the gas-phase protolysis MoHCl3 + H2 → MoH2Cl2 + HCl / ωB97M-V//ωB97X-D3(BJ) (remark: this method missed its lab check on activation energies) / TS enthalpy relative to isolated reactants (triplet surface, T = 298 K): 128.9 kJ mol⁻¹
the reaction Mo(cyclo[CCHCHCHCH])* → Mo* + cyclo[CCHCHCHCH]* on Si-terminated hexagonal MoSi2(10-11) / rev-vdW-DF2 (remark: DFT didn't follow the whole path) / stretched Mo-C bond length in the TS geometry (bond breaking): 2.20 Å / rigid-slab imaginary frequency at the first-order saddle point, given as a positive number: 56 cm⁻¹ / Bader charge on the adsorbate in the transition state (net): -0.63 e / ZPE correction to E_a,fwd: -0.06 eV
O vacancy in amorphous In2O3 (in cells of 150 atoms), mean over sites / DD-PBE0 (remark: a learned potential made the glass; not checked against measurements; only 11 of 24 sites gave a value; leaves out sites that trap nothing, so probably too deep for the whole film; some of its traps are shallow in r2SCAN, and may ionise in a larger cell) / ε(+2/0) referenced downward from E_CBM, both charge states constrained to one site: -0.50 eV
first intermediate in the aqueous cleavage of the Ge-O bond of Ge(OH)3-OGe(OH)3 (a cluster model of GeO2) by water, 6 further explicit waters, in pure water, associative path; at this point: adduct / ωB97M-V/SMD//B3LYP-D4 / WBI(Ge–O_leaving): 0.68 / IAO charge on the central Ge atom: 1.73 e / leaving O atom charge (IAO): -0.92 e